Within B2GP-PLYP-D3(BJ)//ωB97X-D3(BJ), gas-phase negative ion formation via e⁻ + AuCl(PF3) → Au(PF3)⁻ + Cl (remark: not checked against measurements) is found to have a 0 K thermochemical threshold energy of 2.36 eV.
Within ωB97M-V//ωB97X-D3(BJ), the gas-phase dissociative ionization e⁻ + cyclohexene → C6H9⁺ (SMILES [CH]1C=CCCC1) + H + 2 e⁻ is found to have a 0 K thermochemical threshold energy of 10.42 eV.
the gas-phase dissociative ionization e⁻ + ZnMe(OEt) → Zn(OEt)⁺ + CH3 + 2 e⁻ was studied in r2SCAN-D4//ωB97X-D3(BJ) (remark: not checked against measurements), where its 0 K thermochemical threshold energy equals 11.23 eV.
Within CCSD(T)//ωB97X-D3(BJ), the gas-phase dissociative electron attachment e⁻ + AlH2(SiMe3) → AlH2⁻ + SiMe3 (remark: not checked against measurements) is found to have a 0 K thermochemical threshold energy of 1.84 eV.
Within r2SCAN-D4//ωB97X-D3(BJ), the gas-phase dissociative electron attachment e⁻ + BCl2(PH3) → BCl(PH3) + Cl⁻ (remark: not checked against measurements; a ground state's spin is unsure; a ligand is only loosely held, with no true bond) is found to have a 0 K thermochemical threshold energy of 1.17 eV.
Within B2GP-PLYP-D3(BJ)//ωB97X-D3(BJ), the gas-phase ion-pair formation e⁻ + IrMe(CO) → IrMe⁻ + CO⁺ + e⁻ (remark: not checked against measurements; spin-contaminated) is found to have a 0 K thermochemical threshold energy of 15.49 eV.
the gas-phase dissociative electron attachment e⁻ + SnH2Me → SnHMe + H⁻ was studied in PBE0-D3(BJ)//ωB97X-D3(BJ) (remark: not checked against measurements), where its 0 K thermochemical threshold energy equals 1.41 eV.
the gas-phase electron-impact dissociative ionization e + NF2Cl → NF2⁺ + Cl + 2e was studied in CCSD(T)//ωB97X-D3(BJ) (remark: not checked against measurements), where its 0 K thermochemical threshold energy equals 13.04 eV.
Within ωB97M-V//ωB97X-D3(BJ), the gas-phase ion-pair formation e⁻ + Ta(OMe)4 → Ta(OMe)3⁺ + OCH3⁻ + e⁻ (remark: not checked against measurements) is found to have a 0 K thermochemical threshold energy of 8.06 eV.
the gas-phase ion-pair formation e⁻ + W(CO)2(N2) → W(CO)2⁻ + N2⁺ + e⁻ was studied in r2SCAN-D4//ωB97X-D3(BJ) (remark: not checked against measurements), where its 0 K thermochemical threshold energy equals 15.54 eV.
Within CCSD(T)//ωB97X-D3(BJ), the gas-phase dissociative electron attachment e⁻ + AlMe2(NEtMe) → AlMe(NEtMe)⁻ + CH3 (remark: not checked against measurements) is found to have a 0 K thermochemical threshold energy of 2.49 eV.
the gas-phase dissociative electron attachment e⁻ + MgCpH → MgH⁻ + Cp was studied in r2SCAN-D4//ωB97X-D3(BJ) (remark: not checked against measurements), where its 0 K thermochemical threshold energy equals 2.79 eV.